DFT results

Crystal & Space group & Case & Method & Remark & Result & measured \\
\hline
CsCl-type ruthenium monosilicide & Pm-3m & +3.6% shear, axes [001] and [110] & PBEsol & - & lowest optical phonon at the zone centre (negative if imaginary) 197.0 cm⁻¹ & - \\
Sn6As3I2Cl & C2/m & - & PBEsol & - & density of states within about 0.4 eV of the Fermi level 0.155 states/eV per atom & - \\
Zn2SnSiO6 & R3 & biaxially strained by +3% in the (11-20) plane & r2SCAN & - & volume 10.2 Å³/atom & - \\
AlSb (aluminium antimonide) & F-43m & biaxially strained by -1.5% in the (001) plane & LDA & - & lowest optical phonon at the zone centre (negative if imaginary) 320.3 cm⁻¹; mean electronic relative permittivity 11.76 & unstrained AlSb (cubic, F-43m): electronic permittivity = 10.2 \\
spinel trisilicon tetranitride & - & biaxially strained by +0.5% in the (001) plane & GFN1-xTB (tight binding) & - & energy relative to the unstrained cell 0.720 meV/atom; mean in-plane stress, positive in tension 2.541 GPa & - \\
Hg5Se2Te3 & Cm & - & Stillinger-Weber (force field) & - & lowest optical phonon at the zone centre (negative if imaginary) 41.64 cm⁻¹ & - \\
ZnSb2TiS6 & R3 & - & PBE & - & energy of formation -0.71 eV/atom & - \\
PbMgSeTe & P3m1 & 4.5 GPa & GW (G0W0 from PBE) & - & calculated band gap 0.98 eV & - \\
tausonite (strontium titanium oxide) & - & +2.4% [110] uniaxial strain, lateral dimensions fixed & PBEsol & - & lowest optical phonon at the zone centre (negative if imaginary) -156.5 cm⁻¹; mean electronic relative permittivity 6.409; long-wavelength refractive index (mean over directions) 2.532 & unstrained SrTiO3 (Pm-3m): electronic permittivity = 6.1 (refractive index squared); unstrained SrTiO3 (cubic, Pm-3m): refractive index = 2.409 (at 589 nm, synthetic) \\
MoSiC2 & P63mc & - & SevenNet-l3i5 (machine-learned potential) & - & shear modulus (Hill average) 64.02 GPa; Young's modulus (Hill average) 178.1 GPa; elastic constant C11 401.9 GPa; elastic constant C12 202.0 GPa; elastic constant C13 196.2 GPa; elastic constant C33 455.2 GPa & - \\
Gd6Ti2B5 & R-3m & - & PBE+U & - & volume 21.9 Å³/atom & - \\
Li2As3 & C2/m & - & HSE06@PBE & - & calculated band gap 0.99 eV & - \\
K4Bi3 & Cmcm & - & PBE & - & density of states within about 0.4 eV of the Fermi level 0.401 states/eV per atom & - \\
WMoO6 & Cmcm & biaxially strained by -1.5% in the (001) plane & PBEsol & doubtful & mean in-plane stress, positive in tension -5.705 GPa & - \\
YSc2N3 & P-3m1 & - & r2SCAN+rVV10 & - & calculated smallest direct gap 1.082 eV & - \\
FeCoPt2 & Pmmm & - & r2SCAN & - & net moment 1.49 μB/atom & - \\
Sn2Si3Ge5 & R3m & - & r2SCANh & doubtful: the step to a band edge, which was taken from another method's bands, may not hold here & calculated smallest direct gap 0.281 eV & - \\
Co2CuAl5 & Pm & - & PBEsol & - & volume 13.0 Å³/atom & - \\
Fe2SeTe & P-6m2 & - & PBE & - & calculated band gap 0.00 eV & - \\
Hf4TiO10 & C2/m & - & MACE-MPA-0 (machine-learned potential) & - & shear modulus (Hill average) 105.6 GPa; Young's modulus (Hill average) 277.3 GPa; Poisson's ratio (Hill average) 0.313; longitudinal speed of sound in a polycrystal 6.346 km/s; transverse speed of sound in a polycrystal 3.311 km/s; elastic Debye temperature 502.1 K & - \\
CuIn2SnO6 & P-6m2 & biaxially strained by -0.5% in the (0001) plane & r2SCAN & - & net moment 0.12 μB/atom & - \\
Pb3ZrTi2O9 & P4mm & ε_biax = +3% in the (001) plane, all other strains zero & PBEsol & - & mean distance to the nearest neighbour 2.062 Å; shortest distance from Pb to its first shell of neighbours 2.498 Å; longest distance from Pb to its first shell of neighbours 2.927 Å & - \\
Ga2AlPAs2 & I-4m2 & - & PBE+D4 & - & hole mass (harmonic mean over directions) 0.173 m_e; elastic constant C11 144.7 GPa; elastic constant C12 26.81 GPa; elastic constant C13 54.18 GPa; elastic constant C33 112.8 GPa & - \\
Ag2TaNbO6 & R3 & +1.5% biaxial strain in the (0001) plane & MACE-MPA-0 (machine-learned potential) & - & volume 12.9 Å³/atom & - \\
Ni6As2P & P-6 & +2.25% biaxial strain in the (0001) plane, other dimensions held & LDA & - & density of states within about 0.2 eV of the Fermi level 0.703 states/eV per atom & - \\
Sn2CGe & P63mc & - & PBEsol & - & lattice constant a 3.898 Å; lattice constant c 13.25 Å; density 6.136 g/cm³; mean distance to the nearest neighbour 2.315 Å; shortest distance from C to its first shell of neighbours 2.196 Å; longest distance from C to its first shell of neighbours 2.331 Å & - \\
GeSc2Se2Te2 & R-3m & at 3 GPa & LDA & - & density of states within about 0.2 eV of the Fermi level 0.828 states/eV per atom & - \\
Hf2TaNbC4 & C2/m & biaxially strained by +1.5% in the (001) plane & PBEsol & - & volume 11.8 Å³/atom & - \\
Y2PtZn & P4/mmm & ε_biax = +1% in the (001) plane, all other strains zero & PBE & - & mean distance to the nearest neighbour 3.063 Å; shortest distance from Zn to its first shell of neighbours 3.132 Å; longest distance from Zn to its first shell of neighbours 3.132 Å & - \\
IrSi (iridium monosilicide) & Pm-3m & - & SevenNet-0 (machine-learned potential) & without LO-TO splitting & top optical phonon 36 cm-1 & - \\
LaHg2 & P6/mmm & - & LDA & without LO-TO splitting & top optical phonon 123 cm-1 & - \\
Ni2CuAl2 & I4/mmm & - & revPBE & - & density of states within about 0.2 eV of the Fermi level 0.420 states/eV per atom & - \\